Task: estimate the r²SCAN on r²SCAN+rVV10 geometries result for a surface Ga atom (bonded to 5 O; 1.7 Å below the adsorbate-free surface's top heavy atom) beside reacted SiF4 (split into F3Si (on Ga and O) and F (on Ga)) on pristine (010) facet of β-phase Ga₂O₃ (adsorbate coverage of 0.73 per nm²) (remark: the surface is metastable, as it has a lower form; other products may be lower).
Answer: ground-state q_Bader(Ga) 1.95 e and Q_Bader of Ga (final state, incl. core-hole charge) 2.32 e